DFT results

formula & system & functional & remark & result \\
\hline
Si(111), with one Cl on each top Si atom & surface Si atom (bonded to Cl and 3 Si; 2.1 Å below the surface's top heavy atom; one of 9 alike) & r2SCAN ΔSCF on r2SCAN+rVV10 geometries & - & core-level Si 2p3/2 binding energy (from the vacuum level, calibrated to one measured line) 105.86 eV; core-level Si 2p3/2 binding-energy shift (relative to the substrate's own line) 0.79 eV; initial-state part of the Si 2p3/2 shift (relative to the substrate's own line) 0.54 eV; final-state (screening) part of the Si 2p3/2 shift (relative to the substrate's own line) 0.25 eV \\
amorphous SiO$_{2}$ with 4.1 Si-CH$_{3}$ groups/nm² & surface Si atom (bonded to 2 O and C; 1.8 Å below the adsorbate-free surface's top heavy atom) beside reacted atomic H (turned into CH4 (with CH3 from the slab, with no bond to the surface)), adsorption density 0.69 nm⁻² & r2SCAN ΔSCF on r2SCAN+rVV10 geometries & its lab check passed, but had no case like this; one small patch, and a learned potential made the glass; other products may be lower & core-level Si 2p3/2 binding energy (from the vacuum level of the adsorbate-free surface, calibrated to one measured line) 106.88 eV; core-level Si 2p3/2 binding-energy shift (relative to the substrate's own line) -1.21 eV; initial-state part of the Si 2p3/2 shift (relative to the substrate's own line) -0.92 eV; final-state (screening) part of the Si 2p3/2 shift (relative to the substrate's own line) -0.29 eV \\